DFT-r2SCAN run on Cs6Sn2Bi5Sb (P1) finished: electronic DOS in a window of about ±0.4 eV centered on the Fermi energy = 0.140 states/eV per atom, mixing energy relative to Cs3SnSb3 and Cs3SnBi3 in the Cm structure = 4.07 meV/atom
HSEsol run on HfNb3In2 (P1) finished: electronic DOS in a window of about ±0.4 eV centered on the Fermi energy = 0.533 states/eV per atom
rMGGAC run on Hf4Co7Ge6 (Im-3m), substitutional vanadium impurity at the Co site (6-fold site), 14.3% V-doped (remark: doubtful: the average over energy may be far from the value at the Fermi level itself, and can even change the other way) finished: electronic DOS in a window of about ±0.4 eV centered on the Fermi energy = 0.704 states/eV per atom
DFT-PBEsol run on Ru3NiAl4 (Pmmm), substitutional Co impurity at the Ni site, 25% Co-doped finished: electronic DOS in a window of about ±0.4 eV centered on the Fermi energy = 0.631 states/eV per atom
DFT-HSE06 run on CoRuNi2Si2 (Pmn2_1) finished: electronic DOS in a window of about ±0.4 eV centered on the Fermi energy = 0.259 states/eV per atom, spin polarisation in the vicinity of the Fermi level = -20.14 %, maximum local spin moment = 1.774 μ_B, mixing energy relative to CoNiSi and RuNiSi in the Pnma structure = -158.6 meV/atom
r2SCAN-L run on Y2Rh3PdIn2 (P3m1), neutral Pd self-interstitial, 32-atom supercell finished: electronic DOS in a window of about ±0.4 eV centered on the Fermi energy = 0.569 states/eV per atom
DFT-r2SCAN run on Ta3W3Mo (Cm) finished: electronic DOS in a window of about ±0.4 eV centered on the Fermi energy = 0.620 states/eV per atom
DFT-HSE06 run on La5Si2Sb (Fmmm), neutral La vacancy (site 1 of 3), 32-atom supercell (remark: doubtful: the cells may differ in a second way, such as a distortion that only some of them made, so their differences needn't come from the stated change) finished: electronic DOS in a window of about ±0.4 eV centered on the Fermi energy = 0.927 states/eV per atom
MS-B86bl run on Zr2Pd3Te10 (P-1) finished: electronic DOS in a window of about ±0.4 eV centered on the Fermi energy = 0.463 states/eV per atom
DFT (LDA) run on ScAl2P3 (P-6m2), neutral Al on the Sc site, 24-atom supercell finished: electronic DOS in a window of about ±0.4 eV centered on the Fermi energy = 0.283 states/eV per atom
DFT-r2SCAN run on Ca3WN3 (P6_3/m) finished: electronic DOS in a window of about ±0.4 eV centered on the Fermi energy = 0.375 states/eV per atom, isotropic shear modulus μ (Hill approximation) = 33.47 GPa, Young's modulus (Voigt–Reuss–Hill average) = 85.28 GPa, elastic stiffness constant C11 = 88.43 GPa, elastic stiffness constant C12 = 42.25 GPa, elastic stiffness constant C13 = 44.74 GPa
MS-PBEl run on ScAg5 (P4/mmm), substitutional Zn impurity at the Ag site (next to 9 Ag and 1 Sc), 1 out of 20 finished: electronic DOS in a window of about ±0.4 eV centered on the Fermi energy = 0.402 states/eV per atom
DFT-PBEsol run on SrNi4O8 (R-3m), Sn substituting for Ni (site 1 of 2), 1 in 8 finished: electronic DOS in a window of about ±0.4 eV centered on the Fermi energy = 0.488 states/eV per atom, spin polarisation in the vicinity of the Fermi level = 48.45 %, total spin moment m_s of the cell = 3.974 μ_B, maximum local spin moment = 0.769 μ_B
MS-PBEl run on Pd4Cd3Ag2 (Immm) finished: electronic DOS in a window of about ±0.4 eV centered on the Fermi energy = 0.342 states/eV per atom
AM05 run on CaAg2Cu9 (C2/m) finished: electronic DOS in a window of about ±0.4 eV centered on the Fermi energy = 0.321 states/eV per atom
DFT-PBEsol run on InGa5N5As (Cm), substitutional Sn impurity at the Ga site (site 2 of 5), 1 out of 15 finished: electronic DOS in a window of about ±0.4 eV centered on the Fermi energy = 0.085 states/eV per atom
DFT-PBEsol run on Sc3Pd4Ag (R-3m), substitutional Co impurity at the Pd site (next to 3 Ag, 6 Pd and 5 Sc), 1 out of 16 finished: electronic DOS in a window of about ±0.4 eV centered on the Fermi energy = 0.615 states/eV per atom
BLYP run on Ti4Nb4Rh (I4/mmm), neutral Ti vacancy, 27-atom supercell finished: electronic DOS in a window of about ±0.4 eV centered on the Fermi energy = 1.317 states/eV per atom
DFT-r2SCAN run on Heusler ZrRu2Sn, neutral Sn vacancy, 32-atom supercell finished: electronic DOS in a window of about ±0.4 eV centered on the Fermi energy = 0.581 states/eV per atom
DFT-HSE06 run on ZrInSn (Cmcm), neutral In vacancy, 36-atom supercell finished: electronic DOS in a window of about ±0.4 eV centered on the Fermi energy = 0.395 states/eV per atom
HISS run on NbSi3C4 (Pm), neutral F interstitial, 32-atom cell finished: electronic DOS in a window of about ±0.4 eV centered on the Fermi energy = 0.083 states/eV per atom
DFT-HSE06 run on Ta3Nb2Mo2P7 (P3m1), substitutional Zr impurity at the Nb site (site 2 of 2), 1 out of 6 finished: electronic DOS in a window of about ±0.4 eV centered on the Fermi energy = 0.252 states/eV per atom
DFT-PBEsol run on WMoRuNi (Pmm2) finished: electronic DOS in a window of about ±0.4 eV centered on the Fermi energy = 0.958 states/eV per atom
DFT-r2SCAN run on Y2Fe3Al (P6_3/mmc) finished: electronic DOS in a window of about ±0.4 eV centered on the Fermi energy = 1.056 states/eV per atom, spin polarisation in the vicinity of the Fermi level = -44.96 %, maximum local spin moment = 2.636 μ_B
optB88-vdW run on Ta4CoP (P4/mcc) finished: electronic DOS in a window of about ±0.4 eV centered on the Fermi energy = 0.735 states/eV per atom
TM run on LiEuPSe4 (Ama2) finished: electronic DOS in a window of about ±0.4 eV centered on the Fermi energy = 1.256 states/eV per atom, spin polarisation in the vicinity of the Fermi level = 95.79 %, maximum local spin moment = 6.475 μ_B
DFT-PBEsol run on Ti6Rh7Al16 (Fm-3m), substitutional Au impurity at the Rh site (site 1 of 2), 1 out of 7 finished: electronic DOS in a window of about ±0.4 eV centered on the Fermi energy = 0.432 states/eV per atom
r2SCAN+SOC run on VRuCoPt (Pmmm) finished: electronic DOS in a window of about ±0.4 eV centered on the Fermi energy = 0.735 states/eV per atom
DFT-r2SCAN run on Ca3Cu2Zn2Sb4 (P-3m1), neutral Zn-on-Cu antisite, 44-atom cell finished: electronic DOS in a window of about ±0.4 eV centered on the Fermi energy = 0.198 states/eV per atom
DFT-PBEsol run on WAl5 (P6_322), substitutional Re impurity at the Al site (site 3 of 3), 1 out of 30 finished: electronic DOS in a window of about ±0.4 eV centered on the Fermi energy = 0.291 states/eV per atom
TASK run on epsilon-TaN (P-62m) finished: electronic DOS in a window of about ±0.4 eV centered on the Fermi energy = 0.087 states/eV per atom
DFT-r2SCAN run on LaNbPO (P4/nmm) finished: electronic DOS in a window of about ±0.4 eV centered on the Fermi energy = 0.377 states/eV per atom